Calculated properties

rhombohedral AlCuP₂Se₆ (R3, rhombohedral) | HSE06 | theoretical Eg^dir: 2.36 eV
monoclinic Cs₄Ni₂STe₅ (Pm, monoclinic) | HSE06 | theoretical Eg^dir: 1.62 eV | theoretical band-gap energy (incl. SOC): 1.46 eV